MACE-MPA-0+D3(BJ) (machine-learned potential) predicts that γ-InSe (space group #160) (biaxially strained by -2.4% in the (10-10) plane) has a volume per atom of 29.1 Å³ per atom. PET-OMat-S (machine-learned potential) gives Ag3 Ga2 In1 S5 Se1 (space group #1) a volume per atom of 23.7 Å³ per atom.